pristine molybdenum (110) substrate, C atom (in C3H9Si; bonded to 3 H and Si) of the adsorbed product of the step SiMe3(NMe2) → SiMe3* + NMe2*, 0.89 nm⁻² coverage; r2SCAN on r2SCAN+rVV10 geometries (remark: the product may have lower forms); initial-state Bader charge of C (no core hole) -0.72 e; Bader charge on C in the core-hole state, including the charge of the hole -1.39 e; screening electrons gained by the adsorbate with the core hole (Bader count, which overstates charge transfer) 0.61
ordered Sc0.125Al0.875N (Cm), Sb incorporated on the Sc sublattice, atomically ordered alloy, growth limit most favourable to defect formation, antimony and scandium chemical potentials of 0 and -3.33 eV, respectively, measured from the elements; r2SCAN with HSE06 band edges (remark: the host itself is unstable; the chemical potentials are unsure; not checked against measurements); midgap formation energy 2.26 eV
HN(CH3)2* on Al/Sc-terminated Al3Sc(111); r2SCAN+rVV10//rev-vdW-DF2 (remark: the same calculation in rev-vdW-DF2 missed its lab check on binding energies); harmonic Gibbs free energy of adsorption at 10 Pa and 200 °C 0.04 eV; harmonic Gibbs free energy of adsorption at 10 Pa and 300 °C 0.29 eV; harmonic Gibbs free energy of adsorption at 10 Pa and 400 °C 0.53 eV
Na + Te system (two neutral atoms in free space), energies in the center-of-mass system, classical scattering by the repulsive branch of the lowest state identified; scalar-relativistic PBE0 (remark: not checked against measurements); cross section for momentum transfer at an energy of 100 eV 3.65 Å²; cross section for momentum transfer at an energy of 300 eV 2.21 Å²; cross section for momentum transfer at an energy of 1000 eV 1.09 Å²
amorphous In-Ga-Zn-O (In:Ga:Zn = 1:3:2), O atom (bonded to 1 Ga and 2 Zn; 3.04 Å from the defect) at an O vacancy holding one H (charge -1; as H on metal; the missing O was bonded to 2 Ga and 1 Zn; nearest metals Zn at 1.2 Å, Ga at 1.8 Å, Ga at 2.2 Å, Zn at 3.1 Å and Zn at 3.6 Å); r²SCAN (remark: not checked against measurements; a learned potential made the glass; metals trap two of the electrons, and in HSE06 such forms are almost never as stable as charge +1; includes a lasting rearrangement of the glass; without the cell's charged background, about 0.2 eV higher per unit of positive charge; with the core hole its sign may differ); initial-state O 1s core-level shift (CLS) from the mean O binding energy in the defect-free film -0.70 eV; initial-state O 1s core-level binding energy shift relative to the same atom in the defect-free structure 0.01 eV
H-passivated Si(100)-2×1 with each dimer atom bonded to one H, reaction AsH3 → AsH2* + H* (opening one of the surface's Si-Si bonds), cell footprint 1.18 nm²; HSE06-D3(BJ)//r2SCAN+rVV10 (remark: not checked against measurements); energy of the adsorbed products relative to the separated reactants -0.57 eV
perovskite SrTiO3 with 1 Mg for Ti and 2 Ta for Ti in 4 formula units, lowest arrangement found, stress-free, space group P-1, pseudocubic axes a ≤ b ≤ c, single domain at 0 K and fixed strain; r2SCAN+rVV10 with PBEsol's Born charges and ε∞ (remark: this method missed its lab check; functionals disagree over twofold along one direction; its symmetry isn't settled; omits the quantum motion that keeps real SrTiO3 non-polar); lowest eigenvalue of ε(0) 130; principal static dielectric constant ε2 (ε1 ≤ ε2 ≤ ε3) 186; largest principal static dielectric constant 209
the gas-phase ion-pair formation e⁻ + Fe(CO)2(NO) → Fe(CO)(NO)⁻ + CO⁺ + e⁻; r2SCAN-D4//ωB97X-D3(BJ) (remark: not checked against measurements); thermodynamic threshold (T = 0 K) 14.53 eV